Computed values

With WC, we obtain for CuSiSb2 (P4/mmm) a theoretical band gap of 0.00 eV.
Calculations on LaAuTi2O6 (P4/mmm) with HSE03 yield a theoretical band gap of 2.23 eV.
Calculations on MgZnO2 (Cmmm) with HSE06 yield a theoretical band gap of 3.63 eV. As measured, Mg0.5Zn0.5O (alloy) has a band gap of 4.5 eV (film, metastable solid solution).
With HSE06@PBE, we obtain for WMoTe4 (P-6m2) (pressure: 6 GPa) a theoretical band gap of 0.74 eV.
With HSE06@PBE, we obtain for Sr3SnSe (P3m1) (on the lattice of Sr3GeSe) a theoretical band gap of 0.91 eV.
Calculations on hexagonal NiSe (P63/mmc) (at 5 GPa) with LDA yield a theoretical band gap of 0.00 eV.
With r²SCAN, we obtain for Ti2W2AlC3 (P3m1) (+2% uniaxial strain along [0001], other dimensions held) a theoretical band gap of 0.00 eV.
Calculations on Mn2AuZn (P4/mmm) (uniaxial ε_[001] = -2.25%, ε_⊥ = 0) with PBE yield a theoretical band gap of 0.00 eV.
With LAK, we obtain for LiAgO2 (C2/m) (pressure: 10 GPa) a theoretical band gap of 0.71 eV.
Calculations on layered Cs3Sb2I9 (biaxially strained by +0.8% in the (0001) plane) with HSE06@PBE yield a theoretical band gap of 2.03 eV. When unstrained Cs3Sb2I9 (layered perovskite, P-3m1) is measured, the band gap is 2.05 eV.
With LAK, we obtain for Nb2CIn MAX phase (P63/mmc) a theoretical band gap of 0.00 eV. When it is measured, the band gap is 0 eV (a metal, no gap).
With PBE0, we obtain for matlockite-type PbFBr a theoretical band gap of 4.36 eV.
Calculations on KO4Cl (F-43m) (pressure: 4.5 GPa) with PBE yield a theoretical band gap of 5.48 eV. Measurements on KO4Cl (Pnma) at ambient pressure find a band gap of 6.0 eV (approximate value).
Calculations on CuIn4 (C2/m) with PBE+SOC yield a theoretical band gap of 0.00 eV.
Calculations on matlockite-type BaFCl (P4/nmm) with r²SCAN yield a theoretical band gap of 6.00 eV.
Calculations on CoNiSi4 (R-3m) (biaxially strained by -0.8% in the (0001) plane) with r2SCAN+rVV10 yield a theoretical band gap of 0.00 eV.